First-principles data

Calculations on oxygen interstitial near the heterointerface of an amorphous Al2O3 film on amorphous InGaZnO4 (4.1 Å into the amorphous InGaZnO4 from interface 2, bonded to 1 Ga + 1 O + 1 Zn at charge 0, bonded to 1 Al + 2 In + 1 Zn at charge -2) with TASK (remark: one site in one model; a metastable level in HSE06; not converged with the cell's size; its depth differs with its charge; the same calculation in HSE06 missed its lab check) yield a trap energy ET − EV for the 0/-1 transition, with respect to the a-InGaZnO4 valence band of 0.44 eV.